Simulation summary

a-SiO2 terminated by OH at an areal density of 4.1 nm⁻², band of the antisymmetric C-H stretch of CH2 bonded to C and Si (mixed with the C-H stretch of CH2 bonded to two C; one mode per cell) at the reacting site before the step O-H* + O-Si(nPr)Cl2* → (O)2Si(nPr)Cl* + HCl (earlier: Si(nPr)Cl3 binds at O-H and loses Cl as HCl), 1.5 nm² surface cell; DFT (PBEsol) (remark: such values missed their lab check in r2SCAN+rVV10; one small patch, and a learned potential made the glass); harmonic vibrational frequency: 2971 cm^-1